DFT results

Within r2SCAN+rVV10, Te7O12F4 (space group P1) is found to have a lowest optical vibration at Γ of 33 cm⁻¹, a highest vibration at Γ, with the longitudinal shift of 843 cm⁻¹ and a least principal static permittivity of 9.86.